Computed values

With GGA-PBEsol, we obtain for Ge$_2$NiZr (space group Pmn2$_1$) (-1% isotropic strain within the (010) plane) a calculated energy band gap of 0.00 eV.